DFT results

r2SCAN+rVV10 gives the reaction O-Zr(NMe2)3* + O3 → O-Zr(NMe2)2(NMeCH2-OOOH)* (oxidant's insertion; following O-H* + Zr(NMe2)4 → O-Zr(NMe2)3* + HNMe2; the grafted Zr is bonded to two O of the surface) on hydroxylated m-ZrO2(-111), OH_br density = 4.5 nm⁻² (br = bridging) (1.33 nm² cell) a formed C-O bond length in the final state (FS) of 1.47 angstrom and a formed H-O bond length in the final state (FS) of 0.97 angstrom.

r2SCAN+rVV10 gives the reaction O-AlMe(OiPr)* + O3 → O-Al(OiPr)(CH2-OOOH)* (oxidant's insertion; following O-H* + AlMe2(OiPr) → O-AlMe(OiPr)* + CH4; the grafted Al is bonded to one O and one OH of the surface) on low-cristobalite SiO2(101) with 4.9 single silanol groups per square nanometre (1.63 nm² cell) a formed C-O bond length in the final state (FS) of 1.49 angstrom and a formed H-O bond length in the final state (FS) of 0.97 angstrom.